Computed values

Cu2HgGeSe2S2 (C2) was studied in DFT-r2SCAN (remark: without LO-TO splitting), where its top optical phonon equals 352 cm⁻¹.
Within HSE06+SOC, CaSn5Se6 (C2/m) is found to have a undoped Seebeck coefficient (best conducting, 300 K) of 75 μV/K, a undoped Seebeck coefficient (best conducting, 600 K) of 58 μV/K, a undoped Seebeck coefficient (best conducting, 900 K) of 52 μV/K, a undoped Seebeck coefficient (second, 300 K) of 73 μV/K, a undoped Seebeck coefficient (second, 600 K) of 29 μV/K and a undoped Seebeck coefficient (second, 900 K) of 10 μV/K.
Within DFT-r2SCAN, LaYV2O8 (I-4m2) is found to have a rms displacement along one axis (O, 0 K) of 6.2 pm, a rms displacement along one axis (O, 300 K) of 10.2 pm, a rms displacement along one axis (V, 0 K) of 3.8 pm, a rms displacement along one axis (V, 300 K) of 7.2 pm, a rms displacement along one axis (Y, 0 K) of 3.7 pm and a rms displacement along one axis (Y, 300 K) of 7.4 pm.
Within DFT-r2SCAN, HgZn3O4 (Pmn21) is found to have a compliances at 0 K (S11) of 11.8 1/TPa, a compliances at 0 K (S22) of 11.9 1/TPa, a compliances at 0 K (S33) of 8.51 1/TPa, a compliances at 0 K (S12) of -6.03 1/TPa, a compliances at 0 K (S13) of -3.07 1/TPa and a compliances at 0 K (S23) of -3.15 1/TPa.
Within DFT-r2SCAN, Ca2GeB2O7 (P-421m) is found to have a largest shear thickness coupling k2 of 0.0 %, a largest clamped film e31f of 0.06 C/m² and a largest harvesting figure of 0.04 GPa.
Within r2SCAN+rVV10, FrK4H5 (C2/m) is found to have a rms displacement at 298 K (H, a) of 0.211 Å, a rms displacement at 298 K (H, b) of 0.210 Å and a rms displacement at 298 K (H, c) of 0.213 Å.
perovskite PrCrO3 (absolute temperature 300 K) was studied in r2SCAN+U, where its cubic forces at classical thermal displacements percent of harmonic equals 14, its four phonon percent of heat carrying phonons scattering equals 5 and its tunnelling percent of conductivity equals 5.
calcite-type MnCO3 was studied in r2SCAN+U, where its net moment equals 0.00 μB per atom.
ScVCo2Sb2 (Pmn21) was studied in DFT-r2SCAN, where its mean on site force constant (Sc) equals 160 N/m, its mean on site force constant (V) equals 165 N/m, its mean on site force constant (Co) equals 187 N/m and its mean on site force constant (Sb) equals 207 N/m.
Within DFT-r2SCAN, MgHfN2 (Pnma) is found to have a rms displacement along one axis at 0 K (Mg) of 0.049 Å, a rms displacement along one axis at 0 K (Hf) of 0.027 Å and a rms displacement along one axis at 0 K (N) of 0.051 Å.
Within r2SCAN+SOC, CuAu-ordered CuInTe2 (remark: The undoped crystal's own electrons and holes change the coefficient by 10 μV/K or more up to 10¹⁸ per cm³ at 300 K, up to 10¹⁹ at 600 K and up to 10²⁰ at 900 K, and the second set's often at heavier doping and lower temperature too. Those values, of which some even have their sign reversed, hang on the gap, and on giving electrons and holes the same relaxation time. r2SCAN usually makes a gap too narrow. HSE06 gives these bands a gap of 0.63 eV) is found to have a undoped Seebeck coefficient (300 K) of -254 μV/K, a undoped Seebeck coefficient (600 K) of -149 μV/K and a undoped Seebeck coefficient (900 K) of -116 μV/K.
LiLa4NiO8 (Cmmm) was studied in r2SCAN+U, where its percent change of axes for 1 percent of volume (a) equals 0.36, its percent change of axes for 1 percent of volume (b) equals 0.27 and its percent change of axes for 1 percent of volume (c) equals 0.37.
Within DFT-r2SCAN, SmCuS2 (P21/c) is found to have a rms displacement at 298 K (Sm, a) of 0.085 Å, a rms displacement at 298 K (Sm, b) of 0.076 Å, a rms displacement at 298 K (Sm, c) of 0.083 Å, a rms displacement at 298 K (Cu, a) of 0.108 Å, a rms displacement at 298 K (Cu, b) of 0.120 Å and a rms displacement at 298 K (Cu, c) of 0.128 Å.
Within HSE06+SOC, holes in skutterudite IrSb3 is found to have a Seebeck coefficient at 300 K (doping 1e+18 per cm³) of 197 μV/K, a Seebeck coefficient at 300 K (doping 1e+19 per cm³) of 67 μV/K and a Seebeck coefficient at 300 K (doping 1e+20 per cm³) of 23 μV/K.
Within DFT-r2SCAN, YRh2Ge2 (I4/mmm) is found to have a highest phonon frequency of 281 cm-1, a mean phonon frequency of 170 cm-1, a Debye temperature of the mean phonon frequency of 326 K, a widest phonon gap of 31 cm-1, a zero point energy of 31.6 meV/atom and an isochoric specific heat at 298 K of 0.266 J/(g K).
GeV4Te4S4 (F-43m) was studied in DFT-r2SCAN, where its energy of formation equals -0.77 eV per atom.